Computed values

compound & symmetry & case & theory & remark & result \\
\hline
wurtzite GaN & P6$_3$mc, No. 186 & In-F pair (In$_{\mathrm{Ga}}$–F$_{\mathrm{i}}$), charge 0, spin 1/2, about C1 symmetry, nucleus: N with 4 Ga at 1.93 to 1.95 Å, 2.77 Å from the atom with the most spin & HSE06 & this charge is never the stable one & principal ¹⁴N hyperfine value (smallest in size) 6.24 MHz; principal ¹⁴N hyperfine value (middle in size) 6.28 MHz; principal ¹⁴N hyperfine value (largest in size) 14.0 MHz; core-polarization part of the isotropic ¹⁴N hyperfine coupling -2.38 MHz \\
HBr on unpassivated, bare Ag(111) & - & 0.87 intact molecules per nm² & rev-vdW-DF2 & the same calculation in r2SCAN+rVV10 missed its lab check & adsorption energy (negative if bound) -0.22 eV \\
Al(111) with no preadsorbed species & - & band of the C-C stretch of CH3 bonded to C (mixed with the wag of CH2 bonded to C and Ru; rock of CH2 bonded to C and Ru; the higher in wavenumber of 2 such; one mode per cell) at the reacting site after the step Ru(dmbd)(CO)3 → Ru(dmbd)(CO)2* + CO* (dmbd = 2,3-dimethylbutadiene), cell area 1.1 nm² & r2SCAN+rVV10 & the product may have lower forms & mean length of the stretching bonds 1.497 Å; Cartesian force constant between the bond's two atoms (along the bond) 20.5 eV/Å²; share of the named motion in the band 32 % \\
cubic Y2O3 & Ia-3 & Ca on Y's site next to interstitial H, charge -1, spin 1/2, on the Y site with 6 O at a mean 2.28 Å, about C1 symmetry, nucleus: O with 4 Y at 2.24 to 2.34 Å and 1 H at 2.54 Å, 2.54 Å from the atom with the most spin, mean of 2 alike & DD-PBE0 on HSE06 geometries & this charge is never the stable one & isotropic ¹⁷O hyperfine coupling a -11.5 MHz; axial ¹⁷O hyperfine coupling b (A∥ = a + 2b) -6.73 MHz; quadrupole coupling eQVzz/h of ¹⁷O -0.83 MHz; net spin on the atom (in its Voronoi cell) 0.037 electrons \\
polar Pca2₁ phase of HfO$_2$ with 6.25 cat.% La and 6.25 cat.% Nb & - & (001) film, equibiaxial strain -2%, one SQS realization (Hf$_{28}$La$_2$Nb$_2$O$_{64}$), lowest unconstrained path found for polarization switching in 32 f.u. & LDA & not checked against measurements & switching barrier 32.6 meV per formula unit \\
amorphous Ga-Zn oxide (Ga:Zn = 1:1) & - & O atom (bonded to 1 Ga and 2 Zn; 3.35 Å from the defect) at interstitial H (charge -1; as H on metal; nearest metals Zn at 1.6 Å, Zn at 2.0 Å, Zn at 3.2 Å, Ga at 3.2 Å and Zn at 3.5 Å) & r²SCAN & not checked against measurements; a learned potential made the glass; usually not the lowest form at this charge; without the cell's charged background, about 0.2 eV higher per unit of positive charge; with the core hole its sign may differ & initial-state O 1s binding-energy shift (relative to its element's mean in the defect-free film) -0.37 eV; initial-state O 1s binding-energy shift (relative to the same atom without the defect) -0.01 eV \\
ligand exchange Hf(N(CH$_3$)$_2$)4 + Al(CH$_3$)$_3$ → Hf(N(CH$_3$)$_2$)3(CH$_3$) + Al(N(CH$_3$)$_2$)(CH$_3$)$_2$ in the gas phase & - & - & r2SCAN-D4//ωB97X-D3(BJ) & not checked against measurements & reaction enthalpy at 298 K 3.0 kJ/mol \\
alpha-quartz GeO2 & P3121 & N on O's site next to interstitial H, charge 0 & r²SCAN & such values missed their lab check & initial-state Ge 2p binding-energy shift from the perfect crystal (mean over 2 atoms 2.0 Å from the defect's centre) -0.15 eV; initial-state O 1s binding-energy shift from the perfect crystal (one atom 2.7 Å from the defect's centre, the lower in value of 2 sorts there) -0.12 eV; initial-state O 1s binding-energy shift from the perfect crystal (one atom 2.7 Å from the defect's centre, the higher in value of 2 sorts there) 0.18 eV; initial-state O 1s binding-energy shift from the perfect crystal (one atom 2.9 Å from the defect's centre) -0.14 eV; initial-state O 1s binding-energy shift from the perfect crystal (one atom 3.0 Å from the defect's centre) 0.00 eV; initial-state O 1s binding-energy shift from the perfect crystal (one atom 3.1 Å from the defect's centre, the lower in value of 2 sorts there) -0.17 eV \\
reaction Rh(EtCp)* → Rh(cyclo[C(CHCH3)CHCHCHCH])* + H* on Rh(100) & - & - & harmonic transition-state theory on optB88-vdW//rev-vdW-DF2 & the same calculation in rev-vdW-DF2 missed its lab check on barriers; an adsorbate's ring lies on the surface, and has nearly left its metal & log10 of the backward rate constant in s⁻¹ (300 °C, per site at unit coverages) 1.6 \\
amorphous In-Ga oxide (In:Ga = 1:5) & - & Ga atom (bonded to 5 O at 1.87 to 2.13 Å), defect-free, quenched sample 5 & r2SCAN with semicore states & such values missed their lab check; a learned potential made the glass & quadrupole coupling C_Q of ⁷¹Ga -12.6 MHz \\
β-Ga$_2$O$_3$ & C2/m, No. 12 & In-vacancy pair (In$_{\mathrm{Ga}}$–Vac$_{\mathrm{O}}$), charge +1, spin 1/2, on the Ga site with 4 O at a mean 1.84 Å and the O site with 3 Ga at a mean 1.91 Å, about Cs symmetry, nucleus: O with 3 Ga at 1.84 to 1.97 Å, 3.05 Å from the atom with the most spin, mean of 2 alike & HSE06 & this charge is never the stable one & principal ¹⁷O hyperfine value (smallest in size) -12.9 MHz; principal ¹⁷O hyperfine value (middle in size) -13.0 MHz; principal ¹⁷O hyperfine value (largest in size) -23.3 MHz; core-polarization part of the isotropic ¹⁷O hyperfine coupling 2.55 MHz \\
wet-etch step in which aqueous HF$_2$⁻ breaks the Ti-O bond of the TiO$_2$ cluster model Ti(OH)$_3$-OTi(OH)$_3$ & - & no added explicit waters, c(etchant) = 1 mol dm⁻³, path starting with coordination of the new group to the metal & r2SCAN-D4/SMD//B3LYP-D4 & this method missed its lab check; the change with temperature is unreliable; the metal has fewer neighbors than in many solids, so may react far more easily than its film; the metal may hold too few waters; with so few waters the barrier may be far off; ωB97M-V's barriers on metals are below measured ones; forms with a further bridge, which can be much lower, were left out & log10 of the Eyring rate per bond in s⁻¹ (80 °C, 1 mol/L of etchant) 5.4 \\
intermetallic NiAl & Pm$\bar{3}$m, No. 221 & shear plane (110), shear direction [001], isotropic tension held at 2 GPa, remaining stresses relaxed, with the hydrostatically expanded crystal as the stress and strain reference & r²SCAN & - & true shear stress (at 1.4% shear strain) 1.79 GPa; true shear stress (at 3.5% shear strain) 4.45 GPa; true shear stress (at 7% shear strain) 8.66 GPa; true shear stress (at 10.5% shear strain) 12.3 GPa; true shear stress (at 14% shear strain) 15.1 GPa; true shear stress (at 17.5% shear strain) 16.8 GPa \\
α-cristobalite SiO$_2$(101) slab bearing 4.9 single silanols (≡Si-OH) per square nanometer of surface & - & band of the C-C stretch of CH2 bonded to C and Si (mixed with the C-C stretch of CH3 bonded to C; one mode per cell) at the reacting site after the step O-H* + Si(nPr)(OMe)3 → O-Si(nPr)(OMe)2* + MeOH, cell area 1.6 nm² & r2SCAN+rVV10 & such values missed their lab check in r2SCAN+rVV10; the product may have lower forms & harmonic wavenumber 891 cm-1 \\
cubic InP & F$\bar{4}$3m, No. 216 & B-H pair (B$_{\mathrm{In}}$–H$_{\mathrm{i}}$), +1 charge state, C_3v configuration & HSE06 at r2SCAN's lattice & - & bond length H-P (at the defect, 64-site cell, one k-point) 1.415 Å; mean distance from B to 3 P neighbours (for the defect's B, 64-site cell, one k-point) 1.975 Å \\
GaSb (F-43m) with Sn on 3.12% of the Sb sites (5.5×10²⁰ cm⁻³) & - & periodic array of neutral dopants, at the undoped r2SCAN+rVV10 lattice, no spin-orbit coupling & r²SCAN & the same calculation in HSE06 missed its lab check & calculated change in the band gap (undoped host with as many holes in jellium) 0.001 eV; rise of the absorption edge (undoped host with as many holes in jellium) 0.487 eV; optical effective mass (undoped host with as many holes in jellium) 0.321 m_e; unscreened plasma energy (undoped host with as many holes in jellium) 1.54 eV \\
HfSiO4 & I41/amd & Si on Hf's site next to interstitial H, charge +2, spin 1/2, about C1 symmetry, nucleus: Si with 4 O at 1.58 to 1.67 Å, 1.67 Å from the atom with the most spin & PBEsol on HSE06 geometries & - & net spin on the atom (in its Voronoi cell) -0.009 electrons \\
amorphous In-Zn-O with In:Zn = 2:1 & - & O atom (bonded to 3 In and 1 Zn; 3.06 Å from the defect) at interstitial H (charge -1; as a hydroxyl; nearest metals Zn at 2.2 Å, In at 2.3 Å, In at 2.4 Å, In at 2.6 Å and Zn at 2.7 Å) & HSE06 on r2SCAN geometries & such values missed their lab check; a learned potential made the glass; it may ionize in a larger cell; metals trap two of the electrons, and in HSE06 such forms are almost never as stable as charge +1; includes a lasting rearrangement of the glass; the sign means little, as η is near 1 & quadrupole coupling C_Q of ¹⁷O 1.88 MHz \\
attack of the F⁻ ion on SiH(SiH$_3$)$_2$–Br (a cluster mimicking halogen-etched silicon) with Si–Br bond cleavage under aqueous conditions & - & microsolvated by 3 extra waters, 1 mol/L etchant, associative route & ωB97M-V/SMD//B3LYP-D4 & this method missed its lab check; no saddle was found, so a constrained structure stands in for it & Gibbs energy of the second transition state relative to the separated reactants (Si-Br breaks, 25 °C) -43.2 kJ/mol \\
amorphous In-Ga-Zn oxide (In:Ga:Zn = 5:1:6) & - & O atom (bonded to 1 In, 1 Ga and 2 Zn; 3.52 Å from the defect) at interstitial H (charge -1; as a hydroxyl; nearest metals In at 2.7 Å, Zn at 2.7 Å, Ga at 2.8 Å, Zn at 2.8 Å and Zn at 3.3 Å) & r²SCAN & such values missed their lab check; a learned potential made the glass; it may ionize in a larger cell; metals trap two of the electrons, and in HSE06 such forms are almost never as stable as charge +1 & quadrupole coupling C_Q of ¹⁷O -2.04 MHz; field-gradient asymmetry η 0.80 \\
N vacancy near the interface of SiO$_2$ on the polar faces of GaN & - & 0.7 Å inside GaN from its N-polar (000$\bar{1}$) interface with SiO$_2$ (interface 2), bonded to 3 Ga and 1 Si & HISS & one site in one model; a metastable level in HSE06; the same calculation in HSE06 missed its lab check & transition level above valence band of GaN (0/-1) 3.30 eV \\
β-Si$_3$N$_4$(0001) surface with 6.0 NH$_2$ and 6.0 NH groups per nm² & - & etch step (*N)2(*NH)SiF + HF(g) → (*N)2SiF2···*NH2 (HF adding across the Si-N back bond (to *NH), with a neighbouring group of the surface as the proton's relay), 1.50 nm² surface cell & ωB97M-V//r2SCAN+rVV10 & not checked against measurements & adsorption energy before reaction (negative if bound) -0.66 eV \\
Ru(acac)2(CO)2 adsorbed on Ru(10-11) & - & acac: acetylacetonate & rev-vdW-DF2 & this method missed its lab check & adsorption energy (negative if bound) -4.57 eV; formation energy (against Ru(s), CH4(g), H2O(g) and H2(g)) 9.84 eV \\
intermetallic RhAl & Pm$\bar{3}$m, No. 221 & Rh-site Sc (Sc$_{\mathrm{Rh}}$) & r²SCAN & - & Bader charge of Sc 1.34 e; magnetic moment of Sc 0 μB; relaxation volume 9.8 Å³; shortest Sc-Al distance 2.71 Å; shortest Sc-Rh distance 2.94 Å \\
gas-phase dissociation Ru(acac)2(cod) → Ru(acac)2 + cod & - & acac: acetylacetonato, cod: 1,5-cyclooctadiene & r2SCAN-D4//ωB97X-D3(BJ) & not checked against measurements & bond dissociation energy at 0 K 2.43 eV \\
the reaction SiH3N(CH3)2* → N(CH3)2* + SiH3* on Si-terminated NbSi2(10-12) precovered with 9.1 Cl per nm² & - & 1.53 nm² cell & RPBE//rev-vdW-DF2 & the surface itself rearranges; an adsorbed state may be short-lived; the layer has a lower arrangement that the search missed; the layer rearranges into a higher form than its reference, and a lower one may exist; the search may have missed a lower arrangement of the layer; may include a further rebuilding of the surface; the reactant is unbound in this method, so this means little & activation barrier from the adsorbed reactant 2.11 eV \\
YCoGe$_2$ (yttrium cobalt germanide) & Cmcm, No. 63 & - & LAK & not checked against measurements & product ρλ of resistivity and mean free path (constant mean free path, along a) 11.6 ×10⁻¹⁶ Ω m²; product ρλ of resistivity and mean free path (constant mean free path, along b) 37.8 ×10⁻¹⁶ Ω m²; product ρλ of resistivity and mean free path (constant mean free path, along c) 9.35 ×10⁻¹⁶ Ω m²; product ρλ of resistivity and mean free path (constant mean free path, averaged over directions) 13.7 ×10⁻¹⁶ Ω m² \\
Mo(110) with no preadsorbed species & - & band of the Si-Cl stretch of Cl bonded to Si (mixed with the symmetric Mo-Si stretch of Si bonded to Cl and three Mo; one mode per cell) at the reacting site before the step SiH2Cl* → SiH2* + Cl* (earlier: SiH2Cl2 dissociates at its bond to Cl), cell area 1.1 nm² & rev-vdW-DF2 & not checked against measurements & infrared intensity (per cell, field normal to the surface) 63 km/mol \\
the gas-phase dissociation Mn(OH)(Me-amd)⁺ → Mn(Me-amd) + OH⁺ & - & Me-amd: N,N'-dimethylacetamidinato & ωB97M-V//ωB97X-D3(BJ) & not checked against measurements & dissociation energy at 0 K 10.21 eV \\
In-Ga-Zn oxide (amorphous, 4:1:1 metal atomic ratio) & - & In atom (neighbours O at 2.03, 2.08, 2.08 and 2.08 Å; nearest metal Zn at 3.02 Å; 2.51 Å from the defect) at an O vacancy with one H 4.0 Å away (charge 0; as H on metal; the missing O was bonded to 3 In and 1 Ga; the metals nearest to the vacant site are In at 1.8 Å, In at 1.9 Å, In at 2.5 Å, In at 3.3 Å and In at 3.4 Å) & r²SCAN & a learned potential made the glass; it may ionize in a larger cell; this form is never the stable one in HSE06 & net s spin on the atom (in its PAW sphere) 0.002 electrons; net p spin on the atom (in its PAW sphere) -0.001 electrons; net d spin on the atom (in its PAW sphere) 0.000 electrons \\
diamond cubic Si & - & S-Zn pair (S$_{\mathrm{Si}}$–Zn$_{\mathrm{Si}}$), minimum-energy configuration at every charge state & r²SCAN & one charge would lose its carrier to a band & transition level above valence band (+1/0) -0.10 eV; pressure coefficient of the transition level's height above the valence band (+1/0) -5 meV/GPa; pressure coefficient of the transition level's depth below the conduction band (+1/0) -12 meV/GPa \\
hydroxylated α-Al2O3(0001), with 15.3 bridging OH per nm² & - & F atom (in F4W; bonded to W; one of 4 alike) of the adsorbed product of the step O-H* + O-WF5* → (O)2WF4* + HF (earlier: WF6 binds at O-H and loses F as HF), coverage 0.73 per nm² & HSE06 ΔSCF on r2SCAN+rVV10 geometries & not checked against measurements; the product may have lower forms & core-level F 1s binding-energy shift (relative to F bonded to W in gaseous WF6) -4.60 eV \\